{"formula": "CoNi3Si8", "sg": "P4/mmm, no. 123", "case": "[110], [001] shear strain component = +2.25%", "xc": "DFT (LDA)", "average nearest-neighbor distance [Å]": 2.285, "smallest first-neighbour distance of silicon [Å]": 2.282, "maximum distance from Si to its first-shell neighbors [Å]": 2.701}
{"formula": "WMoO6", "case": "sheet, +2.4% biaxial strain in its plane", "xc": "DFT-PBE", "average nearest-neighbor distance [Å]": 1.819, "out-of-plane distance between the outermost atoms [Å]": 6.313, "maximum distance from W to its first-shell neighbors [Å]": 1.974}
{"formula": "SiC4", "sg": "R3m", "case": "+2% biaxial strain in the (0001) plane, other dimensions held", "xc": "DFT-PBE", "average nearest-neighbor distance [Å]": 1.629, "smallest first-neighbour distance of carbon [Å]": 1.528, "maximum distance from C to its first-shell neighbors [Å]": 1.869}
{"formula": "GeSSe", "case": "two-dimensional crystal, uniaxial ΔL/L0 = +2.4% along the in-plane direction orthogonal to a shortest lattice vector", "xc": "DFT-PBE", "average nearest-neighbor distance [Å]": 2.482, "out-of-plane distance between the outermost atoms [Å]": 2.912, "smallest first-neighbour distance of selenium [Å]": 2.564, "maximum distance from Se to its first-shell neighbors [Å]": 2.576, "in-plane transverse strain [%]": -1.326}
{"formula": "cubic WO3", "case": "(001) in-plane biaxial strain of +2%, no out-of-plane cell relaxation", "xc": "DFT-PBE", "average nearest-neighbor distance [Å]": 1.936, "smallest first-neighbour distance of tungsten [Å]": 1.917, "maximum distance from W to its first-shell neighbors [Å]": 1.955}
{"formula": "GaSb2P3", "sg": "I-4m2, no. 119", "case": "constrained to the GaAl2P3 lattice", "xc": "DFT-PBE", "average nearest-neighbor distance [Å]": 2.342, "⟨d⟩ from the Sb site to its 4 NNs [Å]": 2.486}
{"formula": "As2SeTe2", "case": "two-dimensional crystal, constrained to the Sb2SeTe2 lattice", "xc": "DFT-PBEsol", "average nearest-neighbor distance [Å]": 2.851, "out-of-plane distance between the outermost atoms [Å]": 6.183, "⟨d⟩ from the As site to its 6 NNs [Å]": 2.856}
{"formula": "Ga2AlAs3", "sg": "P3m1", "xc": "DFT-PBEsol", "average nearest-neighbor distance [Å]": 2.453, "unit-cell edge length a [Å]": 4.012, "c lattice constant [Å]": 9.806, "⟨d⟩ from the As site to its 4 NNs [Å]": 2.455}